Computed values

Ta3AlC [Cmcm]
functional: r2SCAN
Ta 5d projected DOS at the Fermi level (states/eV per Ta atom): 0.48
Al 3p projected DOS at the Fermi level (states/eV per Al atom): 0.11
C 2p projected DOS at the Fermi level (states/eV per C atom): 0.064

orthorhombic MnRu₅Ta₆ [Immm, no. 71]
functional: r2SCAN
Ta 5d projected DOS at the Fermi level (states/eV per Ta atom): 0.70
Mn 3d projected DOS at the Fermi level (states/eV per Mn atom): 0.63
Ru 4d projected DOS at the Fermi level (states/eV per Ru atom): 0.48